Computed values

| Compound | Symmetry | Functional | Remark | E_f [eV/atom] |
|---|---|---|---|---|
| In3AlP3As | R3m, rhombohedral | revTPSS | doubtful: it includes the strain energy of another functional's geometry | -0.2 |
| ScAgCuZn | F-43m, cubic | LDA | - | -0.2 |
| HfZrTiS6 | Cm, monoclinic | mBEEF | doubtful: it includes the strain energy of another functional's geometry | -1.6 |
| Au4In2SnBi3Sb2 | I-42m, tetragonal | r2SCAN+SOC | - | 0.0 |